Simulation summary

- bcc vanadium: r2SCAN electronic DOS in a window of about ±0.4 eV centered on the Fermi energy 1.508 states/eV per atom
- antifluorite Na2Se in Fm-3m, -1% biaxial strain in the (110) plane: PBEsol Voigt–Reuss–Hill shear modulus 15.43 GPa, Young's modulus (Voigt–Reuss–Hill average) 38.78 GPa, strain energy per atom 0.845 meV per atom, mean in-plane stress σ∥ (positive = tensile) -0.516 GPa, ν_VRH 0.257